{"formula": "CaMg2As2", "sg": "P-3m1", "case": "O on As's site", "xc": "r2SCAN with HSE06 band edges", "(+/0) donor level above the valence band [eV]": 1.44, "(+/0) donor level below the conduction band [eV]": 0.47, "(0/−) acceptor level above the valence band [eV]": 1.90, "(0/−) acceptor level below the conduction band [eV]": 0.01}
{"formula": "BeSe4Zn3", "sg": "P-43m, No. 215", "case": "Al_Be", "xc": "HSE", "(+/0) donor level above the valence band [eV]": 2.96, "(+/0) donor level below the conduction band [eV]": 0.03}
{"formula": "B-O5Ta2", "sg": "C2/c, No. 15", "case": "W_i", "xc": "HSE", "remark": "further charges may be stable", "(6+/5+) transition level above the valence band [eV]": 2.40, "(6+/5+) transition level below the conduction band [eV]": 2.30, "(5+/4+) transition level above the valence band [eV]": 2.84, "(5+/4+) transition level below the conduction band [eV]": 1.86, "(4+/2+) transition level above the valence band [eV]": 3.12, "(4+/2+) transition level below the conduction band [eV]": 1.58}
{"formula": "CuLuS3Sr", "sg": "Cmcm, No. 63", "case": "H_i", "xc": "r2SCAN with HSE06 band edges", "(+/−) transition level above the valence band [eV]": 1.71, "(+/−) transition level below the conduction band [eV]": 0.56}